DFT results

gas-phase reaction TiCp2Me2 → TiCp2Me + Me; PBE0-D3(BJ); r(Ti-C), leaving ligand, reactant geometry: 2.148 Å; total WMBO to the leaving ligand: 0.80; relaxed force constant of the breaking bond: 155 N/m; Bader charge of the leaving ligand in the reactant: -0.47 e; electronic dissociation energy to unrelaxed fragments: 248 kJ/mol